First-principles data

r2SCAN + spin-orbit coupling predicts that As1 Ba1 F1 Zn1 (P4/nmm, no. 129) (remark: The undoped crystal's own electrons and holes change the coefficient by 10 μV/K or more up to 10¹⁸ per cm³ at 600 K and up to 10¹⁹ at 900 K, and the second set's often at heavier doping and lower temperature too. Those values, of which some even have their sign reversed, hang on the gap, and on giving electrons and holes the same relaxation time. r2SCAN usually makes a gap too narrow. HSE06 gives these bands a gap of 0.91 eV) has a undoped carriers of each sign (300 K) of 1e+15 per cm³, a undoped carriers of each sign (600 K) of 3.5e+17 per cm³ and a undoped carriers of each sign (900 K) of 3.2e+18 per cm³.

HSE06 + spin-orbit coupling gives Ba4 Bi3 O12 Sb1 (C2/m, no. 12) a undoped carriers of each sign (900 K) of 3.5e+16 per cm³.

HSE06 + spin-orbit coupling predicts that loellingite FeAs2 has a undoped carriers of each sign (900 K) of 7e+16 per cm³.

r2SCAN + spin-orbit coupling predicts that Ge1 Rb2 Se3 (C2/m, no. 12) has a undoped carriers of each sign (900 K) of 3.9e+15 per cm³.

r2SCAN + spin-orbit coupling gives Cu1 Ga1 Se3 Zn1 (Cm, no. 8) (remark: The undoped crystal's own electrons and holes change the coefficient by 10 μV/K or more up to 10¹⁸ per cm³ at 600 K and up to 10¹⁹ at 900 K, and the second set's often at heavier doping and lower temperature too. Those values, of which some even have their sign reversed, hang on the gap, and on giving electrons and holes the same relaxation time. r2SCAN usually makes a gap too narrow. HSE06 gives these bands a gap of 1.17 eV) a undoped carriers of each sign (300 K) of 1.7e+15 per cm³, a undoped carriers of each sign (600 K) of 3.2e+17 per cm³ and a undoped carriers of each sign (900 K) of 2.4e+18 per cm³.

r2SCAN + spin-orbit coupling gives B1 Te1 (R-3m, no. 166) a undoped carriers of each sign (900 K) of 1.2e+16 per cm³.

r2SCAN + spin-orbit coupling predicts that AgInGeSe4 (I-4) has a undoped carriers of each sign (900 K) of 1.8e+16 per cm³.

HSE06 + spin-orbit coupling predicts that MgTa2N4 (Cmcm) has a undoped carriers of each sign (600 K) of 1.5e+14 per cm³ and a undoped carriers of each sign (900 K) of 2.2e+16 per cm³.